{"formula": "Zn₃Au₃Mg₂", "sg": "Amm2", "xc": "PET-MAD-S 1.6 (machine-learned potential)", "formation enthalpy [eV atom⁻¹]": -0.31}